Simulation summary

Task: estimate the HSE06 hybrid DFT result for TlMn$_2$Cl$_5$ (thallium manganese chloride) (#63).
Answer: calculated band-gap energy 4.90 eV

Q: What does r2SCAN meta-GGA give for HfTa$_2$B$_6$ (hafnium tantalum boride) (#191)?
A: The enthalpy of formation is -0.81 eV per atom.

Q: What does r2SCAN+U+rVV10 give for Cs$_3$Mn$_2$I$_8$ (cesium manganese iodide) (#166)?
A: The Mn-3d N(E$_F$) per eV per Mn atom is 0.30 and the I-5p N(E$_F$) per eV per I atom is 0.78.

Q: What does r2SCAN+rVV10 give for Ag$_2$BrClF (#12)?
A: The ρλ figure of merit along the worst transport axis is 196 ×10⁻¹⁶ Ω m² and the charge-current spin polarization P$_j$ is -98 %.